Calculated properties

Hf4CN3 in R-3m, No. 166 / PBEsol / D(E) averaged from about 0.4 eV below to about 0.4 eV above EF 0.240 states/eV per atom